{"formula": "cadmium telluride", "sg": "F-43m, no. 216", "case": "compression ∥ [100], all other σij = 0", "xc": "r2SCAN", "volume change (at 0.8% compressive strain) [%]": -0.2, "volume change (at 2% compressive strain) [%]": -0.4, "volume change (at 4% compressive strain) [%]": -0.8, "volume change (at 6% compressive strain) [%]": -1.2, "volume change (at 8% compressive strain) [%]": -1.7, "volume change (at 10% compressive strain) [%]": -2.2}
{"formula": "gallium antimonide", "sg": "F-43m, no. 216", "case": "under negative hydrostatic pressure", "xc": "r2SCAN", "volume change (at 0.8% mean linear strain) [%]": 2.4, "volume change (at 2% mean linear strain) [%]": 6.1, "volume change (at 4% mean linear strain) [%]": 12.5, "volume change (at 6% mean linear strain) [%]": 19.1, "volume change (at 8% mean linear strain) [%]": 26.0, "volume change (at 10% mean linear strain) [%]": 33.1}